GGA-PBEsol predicts that Mg<sub>2</sub>AlBiO<sub>6</sub> in R3 has a shear modulus (Hill average) of 91.42 GPa, a Young's modulus (Hill average) of 230.8 GPa, an elastic constant C11 of 295.7 GPa, an elastic constant C12 of 110.5 GPa and an elastic constant C13 of 94.21 GPa. PET-OMAD-S (machine-learned potential) predicts that Pt2PdAu3 in P-3m1 has a shear modulus (Hill average) of 42.48 GPa, a Young's modulus (Hill average) of 119.3 GPa, an elastic constant C11 of 299.6 GPa, an elastic constant C12 of 177.2 GPa, an elastic constant C13 of 161.4 GPa and an elastic constant C33 of 270.4 GPa. PET-MAD-S 1.6 (machine-learned potential) gives InGaAlN<sub>3</sub> in P6<sub>3</sub>mc a shear modulus (Hill average) of 89.04 GPa, a Young's modulus (Hill average) of 228.9 GPa, an elastic constant C11 of 305.1 GPa, an elastic constant C12 of 121.4 GPa, an elastic constant C13 of 97.15 GPa and an elastic constant C33 of 362.5 GPa. PET-OMAD-S (machine-learned potential) predicts that MgZn<sub>7</sub>SSe<sub>7</sub> in P3m1 has a shear modulus (Hill average) of 26.11 GPa, a Young's modulus (Hill average) of 68.71 GPa, an elastic constant C11 of 100.3 GPa, an elastic constant C12 of 47.75 GPa, an elastic constant C13 of 36.67 GPa and an elastic constant C33 of 117.4 GPa. PET-OMat-S (machine-learned potential) gives Co<sub>4</sub>Hf<sub>3</sub>V in Im-3m a shear modulus (Hill average) of 61.34 GPa, a Young's modulus (Hill average) of 161.7 GPa, a highest zone-centre vibration of the computed cell of 187.8 cm⁻¹, an energy of mixing from CoV and CoHf in the Pm-3m structure of 49.54 meV/atom, a Poisson's ratio (Hill average) of 0.318 and a longitudinal speed of sound in a polycrystal of 4.486 km/s. GGA-PBEsol predicts that K<sub>4</sub>Pd<sub>2</sub>TeSe<sub>3</sub> in Cm has a shear modulus (Hill average) of 13.49 GPa, a Young's modulus (Hill average) of 34.96 GPa, a highest zone-centre vibration of the computed cell of 229.0 cm⁻¹, an energy of mixing from K2PdSe2 and K2PdTe2 in the Immm structure of 9.452 meV/atom, a Poisson's ratio (Hill average) of 0.295 and a longitudinal speed of sound in a polycrystal of 3.255 km/s. GGA-PBEsol predicts that In<sub>2</sub>GaAlSb<sub>4</sub> in R3m has a shear modulus (Hill average) of 23.60 GPa, a Young's modulus (Hill average) of 60.61 GPa, an elastic constant C11 of 81.17 GPa, an elastic constant C12 of 31.91 GPa, an elastic constant C13 of 26.38 GPa and an elastic constant C33 of 89.11 GPa. MACE-MPA-0 (machine-learned potential) gives Sr<sub>2</sub>TlIO<sub>6</sub> in R3 a shear modulus (Hill average) of 24.20 GPa, a Young's modulus (Hill average) of 65.10 GPa, an elastic constant C11 of 122.8 GPa, an elastic constant C12 of 71.31 GPa, an elastic constant C13 of 50.96 GPa and an elastic constant C33 of 73.33 GPa.